formula & space group & system & functional & magnetic moment [μ_B/atom] \\
\hline
WTiCrC3 & P-6m2 & P-6m2 order with 14% unlike pairs & DFT-HSE06 & 0.2 \\